DFT results

formula  space group  case  method  remark  result
Ti5TaPd8  P4/mmm, tetragonal  -  r²SCAN  -  density 9.70 g/cc; signed distance to the hull of all other phases (positive above) 27 meV atom⁻¹; atomisation energy per atom 5.14 eV atom⁻¹; density of states at the Fermi level 0.83 per eV per atom
Ba2HoInTe5  Cmc21, orthorhombic  -  r2SCAN+rVV10  4f moments left out  magnetization M 0.0 Bohr magnetons per atom
β-niobium oxyphosphate  Pnma, orthorhombic  -  r²SCAN  -  bulk modulus B 60 GPa
PbMgIn4Al4F30  P-1, triclinic  -  r2SCAN+rVV10  -  V/N 12 Å3/atom
Tm3TaPt12  P4/mmm, tetragonal  (114) face  the study of adsorption in HSE06 (starting from r2SCAN's structures)  -  ΔE_H* (HSE06) -1.05 eV; ΔE_S* (HSE06) -2.21 eV; HSE06 adsorption energy difference ΔE_H* − ΔE_S* 1.16 eV
Al4HfS8  P2/m, monoclinic  -  DD-r2SCANH with spin-orbit coupling  -  offset of the lowest direct gap above the band gap computed with DD-r²SCANH 0.00 eV
CaAg2V4O12  P4/nbm, tetragonal  -  r2SCANh  -  magnetization M 0.0 Bohr magnetons per atom
SrP3  C2/m, monoclinic  -  r²SCAN  -  E_form -0.8 eV atom⁻¹
Co4Rh5Zn  P4/mmm, tetragonal  (001) face, slab: large  r²SCAN  -  N adsorption energy (r2SCAN) -0.23 eV; O adsorption energy (r2SCAN) 0.49 eV; r2SCAN adsorption energy of N relative to that of O -0.72 eV
Cu2TaO4  P-1  -  r2SCAN+U+rVV10  -  shear modulus G 46 GPa; tensile modulus 124 GPa
Li3Ti3Ta5Ir8Si8  R3m, rhombohedral  (10-11) face  r²SCAN  may be polar  surface energy per unit area 2.0 J m⁻²
MnPd15S16  C2/m  (10-1) surface  r²SCAN  -  surface energy per unit area 1.0 J m⁻²